formula  case  method  remark  ground-state QTAIM charge of Zr [e]  Bader charge on Zr in the core-hole state, including the charge of the hole [e]  max–min spread in initial-state Zr 3d5/2 chemical shifts among like atoms [eV]
bare monoclinic ZrO2(-111)  surface Zr atom (bonded to 6 O, and to O of the adsorbate; 1.4 Å below the adsorbate-free surface's top heavy atom; one of 2 alike) beside reacted EtCOOH (split into C3H5O2 (on Zr) and H (on O)), coverage 0.75 per nm²  r2SCAN on r2SCAN+rVV10 geometries  other products may be lower  2.65  2.70  0.21